h-BN, N_B–B_N pair, at the measured lattice, charge +1, spin 1/2, about Cs symmetry, nucleus: B with 3 N at 1.37 to 1.45 Å, 1.45 Å from the atom with the most spin
functional: HSE06
¹¹B nuclear quadrupole coupling eQV_zz/h: 3.71 MHz
EFG asymmetry (Vxx − Vyy)/Vzz: 0.49
atomic spin population (Voronoi partitioning): 0.016 electrons
spin-up minus spin-down s occupation in the atom's PAW sphere: -0.002 electrons
site-projected net spin of p character (PAW sphere): 0.004 electrons